First-principles data

Task: estimate the SevenNet-l3i5 (machine-learned potential) result for hexagonal Ir₂Mn₃Cr₃ [P6̄m2].
Answer: bulk modulus 252 GPa

Task: estimate the DFT-r2SCAN result for tetragonal NbAsO₅ (niobium oxide arsenate) [P4/nmm] (remark: doubtful).
Answer: electron effective mass 0.46 m_e

Task: estimate the DFT-r2SCAN result for trigonal Al₉Cu₂Ni₂Ti₂ [P3m1] ([0001], [112̄0] shear strain component = +1.12%).
Answer: computed band gap 0.00 eV

Q: What does PBE+D3(BJ) give for ZrPtSe4 [P2/m] (+3% uniaxial strain along [100])?
A: The energy relative to the unstrained cell is 2.171 meV/atom and the uniaxial stress, positive in tension is 1.035 GPa.